Simulation summary

HfO₈Si₂Sn (Immm, No. 71)
functional: revTPSS
remark: doubtful: it includes the strain energy of another functional's geometry
formation enthalpy: -2.54 eV/atom

CrHfN₃Ta (Imm2, No. 44)
functional: DFT-PBE
remark: doubtful: it includes the strain energy of another functional's geometry
formation enthalpy: -1.23 eV/atom

cubic O₂Ti (Fm-3m, No. 225)
functional: DFT-PBE
formation enthalpy: -2.76 eV/atom
measured: O2Ti (phase not stated): formation enthalpy -944 kJ/mol (298 K)

As₂GaIn₂P (Imm2, No. 44)
functional: DFT (LDA)
formation enthalpy: -0.24 eV/atom

Al₄C₂Ge (R3m, No. 160)
functional: rev-vdW-DF2
formation enthalpy: 0.09 eV/atom

GeO₄Zr (P2/c, No. 13)
functional: DFT-PBE
formation enthalpy: -2.43 eV/atom

STi (P-6m2, No. 187)
functional: BLYP
remark: doubtful: it includes the strain energy of another functional's geometry
formation enthalpy: -1.31 eV/atom
measured: STi (NiAs type, P63/mmc): formation enthalpy -271.96 kJ/mol (298 K)

MgCuClBr3, sheet
functional: WC
remark: doubtful: it includes the strain energy of another functional's geometry
formation enthalpy: -1.07 eV/atom

CuO₆ScTi₂ (I-42m, No. 121)
functional: MACE-MPA-0 (machine-learned potential)
formation enthalpy: -2.66 eV/atom

Ta3SbO10 (Pmm2)
functional: SevenNet-l3i5 (machine-learned potential)
formation enthalpy: -2.43 eV/atom

InTaO2S2 (Cmmm)
functional: AM05
remark: doubtful: it includes the strain energy of another functional's geometry
formation enthalpy: -1.33 eV/atom

Au₄BiIn₇ (Amm2, No. 38)
functional: PET-OMat-S (machine-learned potential)
formation enthalpy: -0.22 eV/atom

PdCo3 (P-6m2)
functional: PET-OMat-S (machine-learned potential)
formation enthalpy: 0.06 eV/atom

ordered TiTa₀.₅Nb₀.₅N₂ (R3m, No. 160)
functional: DFT-r2SCAN
formation enthalpy: -1.53 eV/atom

As₂I₂SbTa (P-6m2, No. 187)
functional: SevenNet-0 (machine-learned potential)
remark: doubtful: it includes the strain energy of another functional's geometry
formation enthalpy: -0.13 eV/atom

Co₄Fe₃ (R-3m, No. 166)
functional: DFT-r2SCAN
remark: doubtful: it includes the strain energy of another functional's geometry
formation enthalpy: 0.59 eV/atom

HfO₆RuSr₂ (C2/m, No. 12)
functional: SevenNet-l3i5 (machine-learned potential)
formation enthalpy: -2.58 eV/atom

MgZnO2 (Cmmm), started as Cmmm (form 1)
functional: SevenNet-0 (machine-learned potential)
formation enthalpy: -2.04 eV/atom

HfO₆SnSr₂ (I4/m, No. 87)
functional: revTPSS
remark: doubtful: it includes the strain energy of another functional's geometry
formation enthalpy: -2.91 eV/atom

Ge₂Sc₂Te₅ (P-3m1, No. 164)
functional: DFT (LDA)
remark: doubtful: it includes the strain energy of another functional's geometry
formation enthalpy: -0.66 eV/atom

SnSiO4 (Pnc2)
functional: DFT-PBEsol
remark: doubtful: it includes the strain energy of another functional's geometry
formation enthalpy: -2.10 eV/atom

HfPtSe₆Ti (P3m1, No. 156)
functional: vdW-DF
remark: doubtful: it includes the strain energy of another functional's geometry
formation enthalpy: -0.88 eV/atom

Ge₂O₆SnZr (Amm2, No. 38)
functional: SevenNet-l3i5 (machine-learned potential)
formation enthalpy: -1.69 eV/atom

Mg3Zn5Se8 (Pm)
functional: DFT-PBE
remark: doubtful: it includes the strain energy of another functional's geometry
formation enthalpy: -0.89 eV/atom